DFT results

According to r2SCAN+rVV10, monoclinic KMgSbTe$_3$ [P2$_1$/m] has a cell volume per atom of 35.6 Å³ per atom.

At the r2SCAN+rVV10 level, orthorhombic SbSc$_2$Sn [Cmcm] shows a bulk modulus K of 74 GPa.